A 2D sheet of monoclinic Sn3Ge2S2Se8 (space group Cm, monoclinic) (2 layers) was studied in r2SCAN+rVV10 (remark: doubtful), where its E_vac − E_CBM equals 5.65 eV.

A 2D sheet of trigonal Pd3V2S8 (space group P-3m1, trigonal) (3 layers) was studied in HSE06+D3, where its E_vac − E_CBM equals 5.11 eV.

Within PBEsol, the (110) surface of YScIn2N4 (space group P4mm) (11.7 Å film) is found to have an E_vac − E_CBM of 3.20 eV.

A (11-20) slab of rhombohedral Cd4HgSTe4 (space group R3m, rhombohedral) (6.8 Å film) was studied in PBEsol, where its E_vac − E_CBM equals 3.95 eV.